Simulation summary

1. tetragonal Mg₅HfAg₄ (P4/mmm): PET-OMAD-S (machine-learned potential) formation energy -0.1 eV per atom
2. trigonal Co₃Si₂ (P3̄m1), Sb_Si, 1 in 12: WC density of states N(E) averaged over approximately EF ± 0.4 eV 0.526 states/eV per atom
3. tetragonal LaRh₂B₂N (I4/mmm), (100)-oriented surface, 5.8 Å film: MS0 calculated energy band gap 0.0 eV
4. hexagonal CoCuIn₂ (P6/mmm), Mg_In (next to 6 Cu), 1 in 18: r²SCAN substitutional energy -0.1 eV
5. rhombohedral KUF₆ (R3̄), (112̄0)-oriented surface, 3.8 Å film: PBEsol CBM depth below vacuum 4.8 eV
6. cubic CrRu₂Be (Fm3̄m): PBEsol lattice parameter a 5.703 Å, mass per unit volume 9.426 g/cm^3, average nearest-neighbor distance 2.469 Å, average distance between Be and its 8 nearest neighbours 2.469 Å
7. rhombohedral BeHg₆Te₇ (R3), V_Te[0] (site 3 of 3), 28-atom cell: r²SCAN maximum change in position of a host atom 2.811 Å
8. monoclinic PtAu₂Cu₃ (C2/m), V_Cu[0] (next to 6 Au, 4 Cu and 2 Pt), 36-atom cell, from the pure elements: PBEsol defect formation energy 0.9 eV
9. orthorhombic MgVO₃ (Cmcm), Nb_Mg, 1 in 6: HSE06 (remark: doubtful) calculated largest gap near EF 1.241 eV
10. orthorhombic TiCoNi₂Al₂ (Cmmm), (010)-oriented surface, 12.4 Å film: vdW-DF2 density of states N(E) averaged over approximately EF ± 0.2 eV 0.489 states/eV per atom
11. rhombohedral Li₄SrBi₂ (R3̄m), (112̄0)-oriented surface, 9.5 Å film: HSE12+SOC CBM depth below vacuum 2.8 eV
12. orthorhombic Mn₃Fe₃Ga₂ (Pmmm), Fe_Ga[0], 32-atom cell: PBEsol (remark: doubtful) density of states N(E) averaged over approximately EF ± 0.4 eV 0.931 states/eV per atom, spin polarization near the Fermi level 9.08 %, cell spin magnetic moment 41.48 Bohr magnetons, largest local spin magnetic moment μ_spin 2.176 Bohr magnetons
13. Cs2ZrCl4Br2 (C2/m): HSE06 calculated energy band gap 4.5 eV
14. Zr3N2 (R3m), (11-20) surface, 8.0 Å film: LDA (remark: doubtful: it includes the strain energy of another functional's geometry) surface energy γ 2.5 J/m2
15. trigonal SrYZn₂Ga₂ (P3̄m1), (112̄0)-oriented surface, 4.4 Å film: MACE-MPA-0 (machine-learned potential) surface energy γ 0.9 J/m2
16. Ti8CN4 (P-4m2), Hf substituting for Ti (site 4 of 4), 1 in 16: vdW-DF-C09 density of states N(E) averaged over approximately EF ± 0.4 eV 0.517 states/eV per atom